Simulation summary

| Compound | System | Theory | Remark | Result |
|---|---|---|---|---|
| the gas-phase dissociative ionization e⁻ + GaMe2(GeH3) → GaMe2⁺ + GeH3 + 2 e⁻ | - | r²SCAN-D4//ωB97X-D3(BJ) | not checked against measurements | thermochemical threshold at 0 K 8.77 eV |
| amorphous SiO2 surface bearing 4.1 OH groups per nm² | reaction O-H* + CoCp2 → O-Co(C5H5)* + CpH (CoCp2 = bis(cyclopentadienyl)cobalt) at a full inhibitor layer of bis(dimethylamino)dimethylsilane (bound by SiMe2(NMe2)2 + H* → SiC4H12N* + C2H7N; 2.1 per nm²), less one molecule per cell,, cell footprint 1.45 nm², gas pressure set to 10 Pa | transition-state theory on HSE06-D3(BJ)//r²SCAN+rVV10 | not checked against measurements; from a constrained structure, not a true saddle; one patch of a glass that a learned potential made; the reference layer relaxed to a lower form; the slab has a lower form; with estimated vibrations | Arrhenius activation energy of the surface reaction starting from the adsorbed state at 250 °C 1.60 eV; log10 of the rate constant from the adsorbed state in s⁻¹ at 250 °C -4.2; log10 of the reverse rate constant in s⁻¹ at 250 °C 1.8; base-10 logarithm of the reactive sticking coefficient, 250 °C -14.2 |